Calculations on V3Ru2Fe2 (R-3m) with r2SCAN (remark: doubtful) yield a cell parameter a of 4.161 Å, a lattice constant c of 18.16 Å, a calculated density of 8.541 g cm⁻³, a nearest-neighbor distance averaged over all atoms of 2.536 Å and a minimum interatomic distance of 2.519 Å. With r2SCAN, we obtain for CuAlSnSe4 (Imma) a cell parameter a of 7.567 Å, a b of 7.687 Å and a lattice constant c of 10.74 Å.